1. 4H-SiC [P63mc], W on Si's site, in its lowest form at each charge: DFT-r2SCAN (remark: not checked against measurements) algebraically smallest eigenvalue of Pij, the elastic dipole tensor, in the +1 charge state with EF at the valence-band edge (positive if the crystal expands) 3.0 eV, P2 (principal elastic dipole components ordered P1 ≤ P2 ≤ P3, positive = expansive), q = +1, EF = E_VBM 11.1 eV, elastic dipole tensor, max. principal value (q = +1, EF at VBM, > 0 for expansion) 14.0 eV
2. sapphire (aluminum oxide), interstitial hydrogen atom adjacent to a nitrogen dopant on an oxygen site, most stable geometry for each charge state: HSEsol (remark: not checked against measurements) lowest principal elastic dipole moment at charge 0 (positive sign: defect expands the lattice) 2.7 eV, second-largest principal component of the elastic dipole tensor for charge state 0 (positive if the defect expands the lattice) 5.4 eV, maximum eigenvalue of the elastic dipole tensor Pij for q = 0 (positive = expansive) 8.9 eV